Calculated properties

a mean-field microkinetic model on optB88-vdW//rev-vdW-DF2 (worse than guessing on published processes) run on thermal ALD of MoSi2 on Mo/Si-terminated tetragonal MoSi2(110) from MoOCl4, then SiH2I2, doses: 10 Pa for 2 s then 100 Pa for 10 s, with 5 s purges (remark: this model missed its lab check; some by-products' volatility is assumed; self-limited growth; the amount may depend on the film's assumed reach) finished: net number of Mo atoms deposited per unit area per cycle at 400 °C = 1.7 atoms/nm², net number of Si atoms deposited per unit area per cycle at 400 °C = 3.4 atoms/nm²